Cr + Pt system (two neutral atoms in free space), head-on impact, CM-frame energies, lowest electronic state obtained | scalar-relativistic Hartree-Fock (remark: not checked against measurements; lacks spin-orbit coupling, which matters here) | minimum approach distance at an energy of 3 eV: 1.893 Å | minimum approach distance at an energy of 10 eV: 1.623 Å | minimum approach distance at an energy of 30 eV: 1.357 Å | minimum approach distance at an energy of 100 eV: 1.084 Å
K + Ni system (two neutral atoms in free space), head-on impact, CM-frame energies, lowest electronic state obtained | scalar-relativistic ωB97M-V (remark: not checked against measurements) | minimum approach distance at an energy of 1000 eV: 0.502 Å | minimum approach distance at an energy of 3000 eV: 0.3348 Å
K + Sr system (two neutral atoms in free space), head-on impact, CM-frame energies, lowest electronic state obtained | scalar-relativistic CCSD(T) (remark: not checked against measurements) | minimum approach distance at an energy of 1000 eV: 0.550 Å
an isolated pair of neutral Ga and Te atoms, lowest electronic state found, head-on collision, by centre-of-mass energy | scalar-relativistic PBE0 (remark: not checked against measurements) | minimum approach distance at an energy of 1000 eV: 0.648 Å | minimum approach distance at an energy of 3000 eV: 0.4624 Å
V + Tc system (two neutral atoms in free space), head-on impact, CM-frame energies, lowest electronic state obtained | scalar-relativistic r2SCAN (remark: not checked against measurements; r2SCAN's free V atom has a configuration that isn't the lowest in CCSD(T); r2SCAN's free Tc atom has a configuration that isn't the lowest in CCSD(T)) | minimum approach distance at an energy of 1 eV: 1.467 Å | minimum approach distance at an energy of 3 eV: 1.426 Å | minimum approach distance at an energy of 10 eV: 1.330 Å | minimum approach distance at an energy of 30 eV: 1.189 Å | minimum approach distance at an energy of 100 eV: 0.988 Å
Li + Ga system (two neutral atoms in free space), head-on impact, CM-frame energies, lowest electronic state obtained | scalar-relativistic MP2 (remark: not checked against measurements) | minimum approach distance at an energy of 1 eV: 1.783 Å | minimum approach distance at an energy of 3 eV: 1.528 Å | minimum approach distance at an energy of 10 eV: 1.192 Å | minimum approach distance at an energy of 30 eV: 0.900 Å | minimum approach distance at an energy of 100 eV: 0.646 Å | minimum approach distance at an energy of 300 eV: 0.4413 Å
S + Xe system (two neutral atoms in free space), head-on impact, CM-frame energies, lowest electronic state obtained | scalar-relativistic LDA (remark: not checked against measurements) | minimum approach distance at an energy of 1000 eV: 0.584 Å | minimum approach distance at an energy of 3000 eV: 0.3919 Å
Ga + W system (two neutral atoms in free space), head-on impact, CM-frame energies, lowest electronic state obtained | scalar-relativistic MP2 (remark: not checked against measurements; lacks spin-orbit coupling, which matters here) | minimum approach distance at an energy of 1 eV: 1.961 Å | minimum approach distance at an energy of 3 eV: 1.843 Å | minimum approach distance at an energy of 30 eV: 1.380 Å | minimum approach distance at an energy of 100 eV: 1.113 Å
an isolated pair of neutral Mg and In atoms, lowest electronic state found, head-on collision, by centre-of-mass energy | scalar-relativistic LDA (remark: not checked against measurements) | minimum approach distance at an energy of 1000 eV: 0.519 Å | minimum approach distance at an energy of 3000 eV: 0.3491 Å
N + Xe system (two neutral atoms in free space), head-on impact, CM-frame energies, lowest electronic state obtained | scalar-relativistic Hartree-Fock (remark: not checked against measurements) | minimum approach distance at an energy of 1000 eV: 0.4617 Å | minimum approach distance at an energy of 3000 eV: 0.2944 Å
C + Ga system (two neutral atoms in free space), head-on impact, CM-frame energies, lowest electronic state obtained | scalar-relativistic MP2 (remark: not checked against measurements) | minimum approach distance at an energy of 1000 eV: 0.3598 Å | minimum approach distance at an energy of 3000 eV: 0.2198 Å
K + La system (two neutral atoms in free space), head-on impact, CM-frame energies, lowest electronic state obtained | scalar-relativistic PBE0 (remark: not checked against measurements) | minimum approach distance at an energy of 1 eV: 2.457 Å | minimum approach distance at an energy of 3 eV: 2.180 Å | minimum approach distance at an energy of 10 eV: 1.844 Å | minimum approach distance at an energy of 30 eV: 1.506 Å | minimum approach distance at an energy of 100 eV: 1.155 Å | minimum approach distance at an energy of 300 eV: 0.867 Å
an isolated pair of neutral Cl and Br atoms, lowest electronic state found, head-on collision, by centre-of-mass energy | scalar-relativistic Hartree-Fock (remark: not checked against measurements) | minimum approach distance at an energy of 1000 eV: 0.526 Å | minimum approach distance at an energy of 3000 eV: 0.3507 Å
Si + Ga system (two neutral atoms in free space), head-on impact, CM-frame energies, lowest electronic state obtained | scalar-relativistic ωB97M-V (remark: not checked against measurements) | minimum approach distance at an energy of 1 eV: 1.774 Å | minimum approach distance at an energy of 3 eV: 1.655 Å | minimum approach distance at an energy of 10 eV: 1.442 Å | minimum approach distance at an energy of 30 eV: 1.187 Å | minimum approach distance at an energy of 100 eV: 0.903 Å | minimum approach distance at an energy of 300 eV: 0.690 Å
Mn + Xe system (two neutral atoms in free space), head-on impact, CM-frame energies, lowest electronic state obtained | scalar-relativistic r2SCAN (remark: not checked against measurements) | minimum approach distance at an energy of 1 eV: 2.500 Å | minimum approach distance at an energy of 3 eV: 2.104 Å | minimum approach distance at an energy of 10 eV: 1.750 Å | minimum approach distance at an energy of 30 eV: 1.439 Å | minimum approach distance at an energy of 100 eV: 1.127 Å | minimum approach distance at an energy of 300 eV: 0.872 Å
Tc + Cd system (two neutral atoms in free space), head-on impact, CM-frame energies, lowest electronic state obtained | scalar-relativistic Hartree-Fock (remark: not checked against measurements) | minimum approach distance at an energy of 3 eV: 2.201 Å | minimum approach distance at an energy of 10 eV: 1.844 Å | minimum approach distance at an energy of 30 eV: 1.536 Å | minimum approach distance at an energy of 100 eV: 1.196 Å | minimum approach distance at an energy of 300 eV: 0.934 Å | minimum approach distance at an energy of 1000 eV: 0.700 Å
an isolated pair of neutral Mn and Sb atoms, lowest electronic state found, head-on collision, by centre-of-mass energy | scalar-relativistic CCSD(T) (remark: not checked against measurements) | minimum approach distance at an energy of 1 eV: 2.082 Å | minimum approach distance at an energy of 3 eV: 1.920 Å | minimum approach distance at an energy of 10 eV: 1.676 Å | minimum approach distance at an energy of 30 eV: 1.412 Å | minimum approach distance at an energy of 100 eV: 1.124 Å | minimum approach distance at an energy of 300 eV: 0.862 Å
an isolated pair of neutral Mg and Br atoms, lowest electronic state found, head-on collision, by centre-of-mass energy | scalar-relativistic LDA (remark: not checked against measurements) | minimum approach distance at an energy of 1 eV: 1.732 Å | minimum approach distance at an energy of 3 eV: 1.653 Å | minimum approach distance at an energy of 10 eV: 1.479 Å | minimum approach distance at an energy of 30 eV: 1.236 Å | minimum approach distance at an energy of 100 eV: 0.926 Å | minimum approach distance at an energy of 1000 eV: 0.4736 Å
an isolated pair of neutral Tc and Lu atoms, lowest electronic state found, head-on collision, by centre-of-mass energy | scalar-relativistic ωB97M-V (remark: not checked against measurements) | minimum approach distance at an energy of 1 eV: 1.813 Å | minimum approach distance at an energy of 3 eV: 1.724 Å | minimum approach distance at an energy of 10 eV: 1.558 Å | minimum approach distance at an energy of 30 eV: 1.371 Å | minimum approach distance at an energy of 100 eV: 1.140 Å | minimum approach distance at an energy of 300 eV: 0.927 Å
P + Pt system (two neutral atoms in free space), head-on impact, CM-frame energies, lowest electronic state obtained | scalar-relativistic r2SCAN (remark: not checked against measurements; lacks spin-orbit coupling, which matters here) | minimum approach distance at an energy of 1 eV: 1.612 Å | minimum approach distance at an energy of 3 eV: 1.561 Å | minimum approach distance at an energy of 10 eV: 1.445 Å | minimum approach distance at an energy of 30 eV: 1.275 Å | minimum approach distance at an energy of 100 eV: 1.042 Å
F + Cs system (two neutral atoms in free space), head-on impact, CM-frame energies, lowest electronic state obtained | scalar-relativistic MP2 (remark: not checked against measurements) | minimum approach distance at an energy of 1000 eV: 0.4933 Å | minimum approach distance at an energy of 3000 eV: 0.3254 Å
As + Sb system (two neutral atoms in free space), head-on impact, CM-frame energies, lowest electronic state obtained | scalar-relativistic LDA (remark: not checked against measurements) | minimum approach distance at an energy of 1 eV: 1.783 Å | minimum approach distance at an energy of 3 eV: 1.726 Å | minimum approach distance at an energy of 10 eV: 1.596 Å | minimum approach distance at an energy of 30 eV: 1.400 Å | minimum approach distance at an energy of 100 eV: 1.134 Å | minimum approach distance at an energy of 300 eV: 0.901 Å
He + Na system (two neutral atoms in free space), head-on impact, CM-frame energies, lowest electronic state obtained | scalar-relativistic MP2 (remark: not checked against measurements) | minimum approach distance at an energy of 1000 eV: 0.1461 Å | minimum approach distance at an energy of 3000 eV: 0.0699 Å
Li + Ca system (two neutral atoms in free space), head-on impact, CM-frame energies, lowest electronic state obtained | scalar-relativistic MP2 (remark: not checked against measurements) | minimum approach distance at an energy of 1000 eV: 0.2483 Å | minimum approach distance at an energy of 3000 eV: 0.1319 Å
Si + Cs system (two neutral atoms in free space), head-on impact, CM-frame energies, lowest electronic state obtained | scalar-relativistic Hartree-Fock (remark: not checked against measurements) | minimum approach distance at an energy of 1000 eV: 0.568 Å | minimum approach distance at an energy of 3000 eV: 0.3797 Å
H + Zr system (two neutral atoms in free space), head-on impact, CM-frame energies, lowest electronic state obtained | scalar-relativistic ωB97M-V (remark: not checked against measurements) | minimum approach distance at an energy of 1 eV: 1.242 Å | minimum approach distance at an energy of 3 eV: 1.148 Å | minimum approach distance at an energy of 10 eV: 0.963 Å | minimum approach distance at an energy of 30 eV: 0.748 Å | minimum approach distance at an energy of 100 eV: 0.519 Å | minimum approach distance at an energy of 300 eV: 0.3304 Å
Mg + Zn system (two neutral atoms in free space), head-on impact, CM-frame energies, lowest electronic state obtained | scalar-relativistic ωB97M-V (remark: not checked against measurements) | minimum approach distance at an energy of 1 eV: 2.296 Å | minimum approach distance at an energy of 3 eV: 1.931 Å | minimum approach distance at an energy of 10 eV: 1.514 Å | minimum approach distance at an energy of 30 eV: 1.169 Å | minimum approach distance at an energy of 100 eV: 0.887 Å | minimum approach distance at an energy of 300 eV: 0.667 Å
an isolated pair of neutral Ca and Ta atoms, lowest electronic state found, head-on collision, by centre-of-mass energy | scalar-relativistic CCSD(T) (remark: not checked against measurements; lacks spin-orbit coupling, which matters here; less sure, as one determinant describes the pair poorly) | minimum approach distance at an energy of 1 eV: 2.290 Å
Ag + Os system (two neutral atoms in free space), head-on impact, CM-frame energies, lowest electronic state obtained | scalar-relativistic MP2 (remark: not checked against measurements; lacks spin-orbit coupling, which matters here) | minimum approach distance at an energy of 1 eV: 2.062 Å | minimum approach distance at an energy of 3 eV: 1.943 Å | minimum approach distance at an energy of 10 eV: 1.730 Å | minimum approach distance at an energy of 30 eV: 1.479 Å | minimum approach distance at an energy of 100 eV: 1.208 Å
an isolated pair of neutral Br and Re atoms, lowest electronic state found, head-on collision, by centre-of-mass energy | scalar-relativistic r2SCAN (remark: not checked against measurements; lacks spin-orbit coupling, which matters here) | minimum approach distance at an energy of 1 eV: 1.857 Å | minimum approach distance at an energy of 3 eV: 1.785 Å | minimum approach distance at an energy of 10 eV: 1.635 Å | minimum approach distance at an energy of 30 eV: 1.428 Å | minimum approach distance at an energy of 100 eV: 1.164 Å
an isolated pair of neutral C and Cr atoms, lowest electronic state found, head-on collision, by centre-of-mass energy | scalar-relativistic Hartree-Fock (remark: not checked against measurements) | minimum approach distance at an energy of 10 eV: 1.137 Å | minimum approach distance at an energy of 30 eV: 0.920 Å | minimum approach distance at an energy of 100 eV: 0.708 Å | minimum approach distance at an energy of 300 eV: 0.525 Å | minimum approach distance at an energy of 1000 eV: 0.3314 Å | minimum approach distance at an energy of 3000 eV: 0.2035 Å
an isolated pair of neutral Be and Ni atoms, lowest electronic state found, head-on collision, by centre-of-mass energy | scalar-relativistic LDA (remark: not checked against measurements) | minimum approach distance at an energy of 1000 eV: 0.2913 Å | minimum approach distance at an energy of 3000 eV: 0.1769 Å